First-principles data

thermal ALD of Ni2Si on Ni-terminated δ-Ni2Si(100) (axes b < a < c) from NiCp(NO), then SiH3N(CH3)2 (doses: 10 Pa for 2 s then 100 Pa for 10 s, with 5 s purges) was studied in a mean-field microkinetic model on r²SCAN+rVV10//rev-vdW-DF2 (worse than guessing on published processes) (remark: this model missed its lab check; the precursor already loosens a ligand as it lands; the model has no sink for the precursor's carbon, so any that stays limits growth; saturation is unsure, as dense layers rebuild the surface; no growth of Ni2Si, with solid SiO2 favoured; that may be false, as this functional puts deposition too far uphill), where its net growth per cycle (GPC) of Ni at 200 °C equals 0.00 atoms/nm², its net growth per cycle (GPC) of Si at 200 °C equals 0.00 atoms/nm², its net growth per cycle (GPC) of Ni at 300 °C equals 0.00 atoms/nm², its net growth per cycle (GPC) of Si at 300 °C equals 0.00 atoms/nm², its net growth per cycle (GPC) of Ni at 400 °C equals 0.00 atoms/nm² and its net growth per cycle (GPC) of Si at 400 °C equals 0.00 atoms/nm².